Computed values

bare W(110), surface W atom (bonded to 10 W, and to Cl of the adsorbate; level with the adsorbate-free surface's top heavy atom; one of 3 alike) beside intact adsorbed SiHCl3, coverage 0.88 per nm² by r2SCAN+rVV10 (remark: at best metastable, as a reacted form is lower) -> d_min(W–W) 2.71 Å, d_max(W–W) 3.19 Å, substrate–adsorbate bond distance d(W–Cl) 2.80 Å